Calculated properties

BiTaTe4 in R-3m, #166
functional: DFT (PBEsol)
density ρ: 8.669 g/cm3
mean nearest-neighbor separation: 2.941 Å
a-axis length: 3.808 Å
lattice constant c: 41.19 Å
⟨d⟩ from the Ta site to its 6 NNs: 2.813 Å

AlN4Sc3 in Cmmm, #65, +1.6% equibiaxial strain in (001), other strain components zero
functional: PET-OMAD-S (machine-learned potential)
strain energy: 8.501 meV per atom
mean in-plane stress (negative in compression): 7.821 GPa

AgCoO2 in R-3m, #166, in the NaCoO2 lattice
functional: r2SCAN meta-GGA
computed bandgap energy: 1.13 eV

AlBi2Ga in P-4m2, #115
functional: PET-OMat-S+D3(BJ) (machine-learned potential)
remark: without LO-TO splitting
maximum zone-center phonon frequency (no LO-TO splitting): 296 cm-1

BrRb in Pm-3m, #221, [001]–[110] shear strain: +4.5%
functional: DFT-LDA
frequency of the lowest Γ-point optical mode (negative values denote imaginary frequencies): 77.06 cm-1
orientationally averaged electronic relative permittivity εr,∞: 3.172
isotropically averaged refractive index n(λ → ∞): 1.781
experiment: unstrained BrRb (NaCl structure, Fm-3m): refractive index = 1.5528 (at 589 nm, 298 K); unstrained BrRb (phase not stated): electronic permittivity = 2.3 (from n squared)

NiCu2Ag in P4/mmm
functional: PET-OMat-S (machine-learned potential)
incompressibility: 142 GPa

3R graphite (C), C2/m before relaxation
functional: rev-vdW-DF2
incompressibility: 159 GPa
experiment: C (diamond, Fd-3m): bulk modulus = 442 GPa (isothermal)

Ge7Si6Sn in R3m, #160, [0001] axis strained uniaxially by -1%
functional: DFT (PBEsol)
volume per atom: 22.0 Å^3/atom

CuBS2 in I-42d, -1.2% biaxial strain in the (001) plane
functional: DFT (PBEsol)
remark: without LO-TO splitting
maximum zone-center phonon frequency (no LO-TO splitting): 663 cm-1

Cd6Se5Te in Cm, #8, +1.5% equibiaxial strain in (010)
functional: MACE-MPA-0 (machine-learned potential)
volume per atom: 31.8 Å^3/atom

HgSe2Zn in P3m1, #156, +1.6% equibiaxial strain in (10-10)
functional: DFT (PBE)
strain energy: 2.997 meV per atom
mean in-plane stress (negative in compression): 1.238 GPa

wurtzite InP in P63mc, -0.8% uniaxial strain along [1-100]
functional: DFT (PBEsol)
frequency of the lowest Γ-point optical mode (negative values denote imaginary frequencies): 50.88 cm-1

BeMg2Te4Zn in R3m, #160
functional: DFT (PBE)
density ρ: 4.360 g/cm3
mean nearest-neighbor separation: 2.639 Å
a-axis length: 4.378 Å
lattice constant c: 43.59 Å
⟨d⟩ from the Be site to its 4 NNs: 2.581 Å

Co6TaTi in P4/mmm, #123, [100] axis strained uniaxially by -1.5%
functional: DFT (PBEsol)
N(E) within ~0.2 eV of EF: 1.123 states/eV per atom
strain energy: 1.967 meV per atom
stress along the uniaxial loading direction (positive for tension): -3.494 GPa

8H-CSi, [1-100] axis strained uniaxially by +0.8%
functional: Tersoff (force field)
strain energy: 0.998 meV per atom
stress along the uniaxial loading direction (positive for tension): 3.965 GPa

AlSb, +4.5% equibiaxial strain in (111), other strain components zero
functional: GW (G₀W₀@PBE)
computed bandgap energy: 1.05 eV
experiment: unstrained AlSb (sphalerite, F-43m): band gap = 1.6 eV (298 K)